At the HSE06 level, V_Ag[0] (4-fold site) in GaAg2BaGe (space group P4/nmm) (pure-element reservoirs, 30-atom supercell) (remark: doubtful: it includes the strain energy of another functional's geometry) shows a formation energy of 1.08 eV.
According to MACE-MPA-0 (machine-learned potential), V_S[0] in chalcopyrite-type FeAgS2 (pure-element reservoirs, 40-atom supercell) has a formation energy of 1.94 eV.
According to r²SCAN, La_i[0] in YLa3Ba4Te8 (space group R-3m) (pure-element reservoirs, 32-atom supercell) has a formation energy of 2.94 eV.
According to r²SCAN, V_Ti[0] in Al5CoTi (space group P4/mmm) (pure-element reservoirs, 28-atom supercell) has a formation energy of 1.68 eV.